{"compound": "(100) AgSnBi surface", "space_group": "I4mm", "system": "film 6.7 angstroms in thickness", "method": "HISS", "remark": "doubtful", "electronic density of states near the Fermi level (within about 0.2 eV) [states/eV per atom]": 0.413}
{"compound": "ScNb2B6", "space_group": "P6/mmm", "method": "PBEsol", "electronic density of states near the Fermi level (within about 0.2 eV) [states/eV per atom]": 0.213, "VRH shear modulus G [GPa]": 238.1, "Young's modulus E in the Hill approximation [GPa]": 552.5, "C11 [GPa]": 611.6, "C12 [GPa]": 83.15, "C13 [GPa]": 152.4}
{"compound": "MgScZr2", "space_group": "P4mm", "method": "r2SCAN+SOC", "electronic density of states near the Fermi level (within about 0.2 eV) [states/eV per atom]": 1.142, "avg. Fermi velocity v_F [10⁵ m/s]": 2.006}
{"compound": "(100) MgVGe surface", "space_group": "P4/nmm", "system": "film 9.5 angstroms in thickness", "method": "r2SCAN", "electronic density of states near the Fermi level (within about 0.2 eV) [states/eV per atom]": 0.628}
{"compound": "Zr2In", "space_group": "C2/m", "method": "PBEsol", "electronic density of states near the Fermi level (within about 0.2 eV) [states/eV per atom]": 0.704, "VRH shear modulus G [GPa]": 27.60, "Young's modulus E in the Hill approximation [GPa]": 75.77, "ν_VRH": 0.373, "isotropic aggregate V_P [km/s]": 4.254, "transverse elastic wave velocity in the polycrystal [km/s]": 1.916}
{"compound": "(10-10) ScCuGe surface", "space_group": "P-62m", "system": "film 5.6 angstroms in thickness", "method": "PBEsol", "electronic density of states near the Fermi level (within about 0.2 eV) [states/eV per atom]": 0.473}
{"compound": "(001) Zr5Te4 surface", "space_group": "I4/m", "system": "film 7.6 angstroms in thickness", "method": "LDA", "electronic density of states near the Fermi level (within about 0.2 eV) [states/eV per atom]": 1.037}
{"compound": "Ti3Mo2", "system": "(0001)-oriented film, film thickness ~9 Å, {111}-oriented with respect to the parent cubic axes, Nb in place of the outermost Ti", "method": "WC", "electronic density of states near the Fermi level (within about 0.2 eV) [states/eV per atom]": 1.280}